corundum (alumina), vacancy–Y complex (VO–YAl), charge +1, spin 1/2, about C1 symmetry, nucleus: Al with 5 O at 1.82 to 1.95 Å, with the most spin / HSE (remark: the isotropic part lacks core polarization) / isotropic hyperfine parameter a for ²⁷Al 178 MHz / ²⁷Al anisotropic hyperfine constant b (A∥ = a + 2b) 16.2 MHz
w-aluminum nitride, vacancy–Zr complex (VN–ZrAl), charge 0, spin 1, about Cs symmetry, nucleus: Al with 4 N at 1.87 to 1.90 Å, 5.31 Å from the atom with the most spin, mean of 2 alike / r2SCAN on HSE06 geometries (remark: rough, as it's sensitive to the k-mesh; the isotropic part lacks core polarization) / isotropic hyperfine parameter a for ²⁷Al 7.30 MHz / ²⁷Al anisotropic hyperfine constant b (A∥ = a + 2b) 0.92 MHz